Computed values

an As dangling bond (backed by two Ga and one As) near the interface of Al2O3 on As-terminated GaAs(001), 1.6 Å into the GaAs from interface 2, the lower As-terminated (001) face of GaAs against Al2O3, total charge 0, reaction: As-H → H in one of that atom's back bonds by DFT-HSE06 (remark: one path at one site in one model; the bonds that change differ from those named; the reactants have a lower arrangement; not checked against measurements) -> energy of the initial state relative to the neutral passivated site alone 0.29 eV